{"compound": "fluorinated m-HfO2(-111) with 18.3 F/nm²", "system": "ligand transfer F* + B(OCH3)3 → OCH3* + BF(OCH3)2, which hands OCH3 to a top Hf atom (originally bonded to 5 F and 3 O), A = 1.31 nm² per surface cell", "method": "rev-vdW-DF2//r2SCAN+rVV10", "remark": "r2SCAN+rVV10 missed its lab check on barriers; a higher saddle may lie on the way; other bonds change too; the barrier may be largely the molecule's release from another site; the starting site has a lower form; the surface is metastable, as it has a lower form", "Ea,rev (from the adsorbed products) [eV]": 0.39}